Simulation summary

With r2SCAN, we obtain for Ta₃NbC₄ (Pm3̄m) (under biaxial strain of +2.4% in the (001) plane, other dimensions fixed) a N(EF) of 0.343 states/eV per atom. With PBE+D3(BJ), we obtain for BiInSb₂Te₆ (R3m) (under 0.5 GPa) a N(EF) of 0.026 states/eV per atom. Calculations on AuAgCd₂ (Pmm2) with PBEsol yield a N(EF) of 0.252 states/eV per atom and an average Fermi velocity of 13.31 10⁵ m/s. Calculations on VMn (Pm-3m) with MS2 yield a N(EF) of 0.253 states/eV per atom and an average Fermi velocity of 6.279 10⁵ m/s.